formula	symmetry	case	functional	result
hexagonal Sc2Ti	P6/mmm	-	optB86b-vdW	average volume per atom 20.7 A^3/atom
rhombohedral InMo(BO3)2	R-3	-	r²SCAN+U	formation energy from the elements -2.38 eV/atom
trigonal Rb2Y2Al2OS6	P-31m	-	Meep, on r²SCAN with the gap of HSE06	wire-grid extinction ratio (ER) at λ = 193 nm 33.6 dB; transmittance of the wire-grid polariser at a wavelength of 193 nm 26 %
HgTe	P42/mnm	start: HSE06	G₀W₀@HSE06 with spin-orbit coupling	energy margin of the class assignment at the G0W0 level 0.03 eV; E_inv (G0W0, negative for inverted bands) -0.21 eV